Calculated properties

Crystal  Case  Theory  Remark  ¹¹⁵In nuclear quadrupole coupling constant (C_Q) [MHz]  ηQ
amorphous InGaZnO4 (cooled at 270 K/ps)  In atom (bonded to 5 O; to 6 O without the defect; 2.71 Å from the defect) at an O vacancy holding two H (charge +2; as one H on metal and a hydroxyl; the missing O was bonded to 1 In, 1 Ga and 2 Zn; nearest metals Ga at 1.8 Å, Zn at 2.1 Å, In at 2.3 Å, Zn at 2.5 Å and Zn at 3.3 Å)  r2SCAN  such values missed their lab check, which had only other elements; a learned potential made the glass  326  0.09